{"compound": "Bi1 Fe2 O6 Ti1", "space_group": "R3, #146", "method": "DFT (PBEsol)", "cell length a [Å]": 5.270, "unit cell dimension c [Å]": 14.06, "crystal density [g/cc]": 6.845, "mean NN distance [Å]": 1.984, "min. Bi–1NN distance [Å]": 2.276, "maximum first-shell Bi–neighbour separation r_max [Å]": 2.456}